First-principles data

compound & symmetry & system & method & remark & result \\
\hline
gas-phase dissociation Mo(NtBu)2(NMe2)⁺ → Mo(NtBu)(NMe2) + NtBu⁺ (rearranged) & - & - & ωB97M-V//ωB97X-D3(BJ) & not checked against measurements & dissociation energy D_0 4.25 eV \\
amorphous HfO2 with 6.7×10¹⁴ OH/cm² & - & reaction [C6H6N]* + HfI4 → I* + [C6H6N]HfI3 at a full inhibitor layer of aniline (bound by aniline + OH* → C6H6N* + H2O; 4.2 per nm²), less one molecule per cell,, 1.19 nm² supercell & optB88-vdW//r2SCAN+rVV10 & not checked against measurements; from a constrained structure, not a true saddle; one patch of a glass that a learned potential made; the constraint may raise the top & transition-state energy relative to the separated reactants 0.05 eV; transition-state energy relative to the adsorbed state 0.93 eV \\
defect complex of Hf_In and H near the interface of amorphous HfO2 on amorphous In3GaZn2O8 & - & z = 3.1 Å into amorphous In3GaZn2O8, with z = 0 at interface 1 & r²SCAN & one site in one model; this method missed its lab check & r(O-H) at charge +2 0.983 Å; harmonic O-H stretch wavenumber, charge state +2 3319 cm^-1; anharmonic O-H stretch wavenumber, charge state +2 3004 cm^-1; harmonic vibrational frequency of the O-D stretch, charge +2 2416 cm^-1; anharmonic O-D stretch wavenumber at charge state +2 2251 cm^-1 \\
Au & Fm-3m & substitutional yttrium atom & GGA-PBEsol & this method missed its lab check & elastic dipole P, with P_ij = P δ_ij (positive for expansion of the host) 8.5 eV \\
individual W atom on a free-standing 1H-MoS2 monolayer in which O occupies one S site of the upper S plane & - & - & HSE06+rVV10 on r2SCAN+rVV10 geometries & not checked against measurements; the atom pulls one of the sheet's from its place; a trap on the path costs more to leave; assumes that the spin changes freely & top-to-bottom penetration barrier (E_b) from the as-landed adsorbed state 1.33 eV; out-of-plane diffusion barrier across the sheet from the bottom side, from the landing site 2.98 eV \\
amorphous SiO2 with 1.4 free OH per nm² & - & one impact of a neutral 25 eV Ar atom, incident along the normal, on a line that passes 1.52 Å from O 3.6 Å below the top and 1.12 Å from O 6.3 Å below the top, slab at 0 K & r2SCAN molecular dynamics & one trajectory, not a mean; a learned potential made the glass & Ar projectile depth at deepest penetration (from the topmost host atom, positive downward) 5.22 Å; closest approach d_min of the incident particle to any H atom 2.74 Å; closest approach d_min of the incident particle to any O atom 1.90 Å; closest approach d_min of the incident particle to any Si atom 1.66 Å \\
V_O in a-In-Zn-O (In:Zn = 1:1) & - & O site with 3 In + 1 Zn neighbours, averaged over 4 sites & HSE & a learned potential made the glass; not checked against measurements & E_a,min (single vacancy hop, q = +2) 0.53 eV \\
Ga1 In1 O4 Zn1 & P2/m & interstitial nitrogen, ordered-cation model, N↑ − N↓ equivalent to 1 μB at q = +2 and 2 μB at q = +1, q = +2 not in its lowest-energy configuration but a metastable one & DD-r2SCAN & one charge is never the lowest (negative U) & (2+/+) charge transition level above the VBM 1.09 eV; (2+/+) charge transition level below the CBM 3.00 eV \\
intermediate species in the formation of Mo(HCOO)(OH)Cl2 from MoO2Cl2 and HCHO by gas-phase addition & - & singlet, whose only reacting bonds are the old H-C and the new C-O & PBE0-D3(BJ)//ωB97X-D3(BJ) & not checked against measurements & relative enthalpy at 298 K (vs. separated reactants) -8.5 kJ mol⁻¹ \\
the (22-45)[1-100] symmetric tilt grain boundary in hcp Ru & - & - & RPBE & the same calculation in r2SCAN missed its lab check & interfacial energy of the grain boundary 1.822 J m⁻² \\
Al3 Ti1 & I4/mmm & (0 0 1) face, outer planes as cut: Al2/AlTi/Al2/AlTi at depths of 0.0/2.2/4.3/6.5 Å, axes: 3.8 × 3.8 × 8.6 Å & r2SCAN+rVV10//rev-vdW-DF2 & not checked against measurements & surface energy per unit area (at mid-range chemical potentials) 1.6 J m⁻² \\
neutral Ge–Si bond hydrolysis in GeHF2–SiH3 (SiGe cluster model) in water & - & pure water, 3 explicit water molecules added, via the associative pathway & r2SCAN-D4/SMD//B3LYP-D4 & this method missed its lab check; the change with temperature is unreliable; ωB97M-V's barriers for Ge and SiGe are far above those from measured etch rates & lg(k/s⁻¹) per bond from Eyring theory in pure H2O at 80 °C -10.6; lg(k/s⁻¹) per bond from Eyring theory in pure H2O at 160 °C -7.6 \\
amorphous indium gallium oxide with an atomic In:Ga ratio of 1:5 & - & In atom (neighbours O at 2.13, 2.14, 2.14, 2.14, 2.21 and 2.33 Å; nearest metal Ga at 3.14 Å; 4.87 Å from the defect) at an O vacancy (charge +1; the missing O was bonded to 1 In and 2 Ga; nearest metals Ga at 1.7 Å, In at 1.9 Å, Ga at 2.3 Å, Ga at 3.2 Å and Ga at 3.4 Å) & LAK on r2SCAN geometries & not checked against measurements; a learned potential made the glass; the isotropic part lacks core polarization; this form is never the stable one in HSE06 & isotropic hyperfine constant A_iso of ¹¹⁵In 38.1 MHz; principal hyperfine parameter A_ii of ¹¹⁵In (smallest in magnitude) 36.0 MHz; second-strongest principal hyperfine coupling to the indium-115 nucleus 36.3 MHz; principal hyperfine parameter A_ii of ¹¹⁵In (largest in magnitude) 41.9 MHz \\
Cl-covered Si0.5Ge0.5(100)-(2×1) in which both atoms of every dimer carry one Cl each & - & reaction SiH4 → SiH3* + H* (opening one of the surface's Si-Ge bonds), 1.22 nm² supercell & optB88-vdW//r2SCAN+rVV10 & r2SCAN+rVV10 missed its lab check on barriers; one random arrangement of the alloy & transition-state energy relative to the adsorbed state 1.81 eV; transition-state energy relative to the separated reactants 1.62 eV \\
monoclinic ZrO2 & P21/c & interstitial C, charge +3, spin 1/2, about C1 symmetry, nucleus: Zr with 7 O at 2.02 to 2.37 Å, 4.56 Å from the atom with the most spin & r2SCAN on HSE06 geometries & this charge is never the stable one & ⁹¹Zr quadrupole coupling constant C_Q -38.3 MHz; spin-up minus spin-down electron count in the atom's Voronoi cell 0.006 electrons \\
SiH3Cl adsorbed on bare Si(100), with buckled dimers (p(2×2)) & - & coverage 0.85 per nm², intact & rev-vdW-DF2//r2SCAN+rVV10 & the same calculation in r2SCAN+rVV10 missed its lab check; at best metastable, as a reacted form is lower in r2SCAN+rVV10 & ΔE_ads (negative means binding) -0.47 eV \\
As1 Nb1 & I41md & unsupported (001) film with a thickness of 1.18 nm, made, asymmetric slab of 8 atomic layers, ordered F adlayer (8.3 atoms/nm²) on the Nb-terminated top surface & RPBE on rescaled r2SCAN geometries & - & N(E_F) per atom of the conductor 0.525 states/(eV atom) \\
wurtzite GaN with 12.5% Li and 25% Hf on the cation sublattice & - & zero pressure, one Ga30Hf12Li6N48 SQS & r2SCAN+rVV10 & - & average Bader charge per Ga atom 1.65 e; average Bader charge per Li atom 0.88 e; average Bader charge per Hf atom 2.33 e; average Bader charge per N atom -1.72 e \\
the reaction MoOBr3* → MoBr3* + O* on Si-terminated Mo3Si(110) & - & - & rev-vdW-DF2 & this method missed its lab check & activation energy from the adsorbed reactant 0.84 eV \\
gaseous RuCl & - & name: ruthenium monochloride & PBE0-D3(BJ)//ωB97X-D3(BJ) & not checked against measurements; includes a large, rough spin-orbit shift & vertical ionisation energy (VIE) 8.27 eV; adiabatic ionisation potential (AIP) 8.15 eV; adiabatic EA 1.33 eV \\
interstitial molecular O2 in amorphous In-Ga-Zn-O with In:Ga:Zn of 3:2:1 & - & cavity-adjacent position occupied in the 0 charge state by spin-triplet O2, with a 2.39 Å In–O bond and the second O uncoordinated by metal & HSE & a learned potential made the glass; not checked against measurements, and a related check on crystals missed; one site in one model & correlation energy U including structural relaxation 0.26 eV \\
gas-phase electron-impact dissociative ionization BBr3(CO) + e⁻ → Br⁺ + BBr2(CO) + 2e⁻ & - & - & CCSD(T)//ωB97X-D3(BJ) & not checked against measurements & thermochemical threshold E_th(0 K) 14.47 eV \\
boron-doped wurtzite GaN (8.33% of cation sites) & - & -1% biaxially strained (0001) film, disorder represented by a single Ga44B4N48 SQS, concerted polarization flip through the flat-layered hexagonal structure & GGA-PBEsol & - & switched charge density along c divided by two (P_s) 141.9 μC cm⁻² \\
layered hexagonal Al0.67Sc0.33N doped with 2.08 cat% Y, held flat & - & zero pressure, one Al31Sc16YN48 SQS & r2SCAN+rVV10 & - & average Bader charge per Al atom 2.51 e; average Bader charge per Sc atom 1.88 e; average Bader charge per Y atom 1.93 e; average Bader charge per N atom -2.29 e \\
one CO molecule on free-standing monolayer h-BN with a triangular nine-atom hole (six B and three N) whose 9 rim atoms each carry one H & - & transition-state structure for through-plane transport & HSE06-D3(BJ) on r2SCAN+rVV10 geometries & - & calculated E_g at Γ (96-atom periodic sheet) 4.17 eV \\
amorphous 2:2:1 indium-gallium-zinc oxide & - & O atom (bonded to 2 In, 1 Ga and 1 Zn at 1.96 to 2.25 Å), quenched sample no. 3, free of defects & HSE06 on r2SCAN geometries & such values missed their lab check; a learned potential made the glass & ¹⁷O quadrupole coupling constant (C_Q) 3.80 MHz \\
CH2C(CH2)N adsorbed on Cu(111) & - & - & r2SCAN+rVV10//rev-vdW-DF2 & the same calculation in rev-vdW-DF2 missed its lab check & ΔE_form with CH4, NH3 and H2 gases as the energy reference 4.76 eV \\
reaction SiH3SiH* → SiH3* + SiH* on Si/Ti-terminated C54-TiSi2(131) (axes a < b < c) & - & - & RPBE//rev-vdW-DF2 & not checked against measurements; an adsorbate has partly split & Δ_rE for separately adsorbed species -0.66 eV \\
gas-phase dissociative electron attachment e⁻ + SnEt3Cl → SnEt2Cl⁻ + C2H5 & - & - & PBE0-D3(BJ)//ωB97X-D3(BJ) & not checked against measurements & thermochemical threshold E_th(0 K) 0.44 eV \\
AlN(0001) with every outermost Al singly capped (NH2:NH3 = 3:1) & - & etch step *Al + *NH2 + HCl(g) + H2O(g) → *Al-Cl + H2O(g) + NH3(g) (HCl turning NH2 into NH3, with H2O as the proton's relay), 1.00 nm² surface cell & ωB97M-V//r2SCAN+rVV10 & not checked against measurements; the polar slab has an unscreened field & activation energy from an intermediate 1.28 eV; transition-state energy relative to the separated reactants -0.36 eV; reverse reaction barrier with the products still adsorbed 1.40 eV \\
bcc-Mo(110)/B1-TaN(001)/bcc-Mo(110) trilayer with 4 atomic layers of TaN & - & bottom-to-top order, 7:5:7 commensurate interface supercell (surface cells per layer), max. strain 0.9%, layer-to-layer twist of close-packed rows 9°, then 9° & r²SCAN & an idealized interface & lower molybdenum net Bader charge per unit area -0.4 e/nm²; Bader charge per area on the TaN (positive = electron deficit) 0.7 e/nm²; electrons lost per unit area by the upper Mo (Bader analysis, negative if gained) -0.4 e/nm² \\
Al & Fm-3m & free-standing [100] NW (diameter 0.87 nm), 15 atoms per unit cell, T = 300 K, transport along the wire axis & r²SCAN & not checked against measurements & ballistic conductance 8.62 G₀; ballistic conductance per unit area 1.12 ×10¹⁵ S/m²; ballistic conductance per unit area relative to bulk 0.759; bulk-normalized conductivity (CRTA, same τ as bulk) 0.538 \\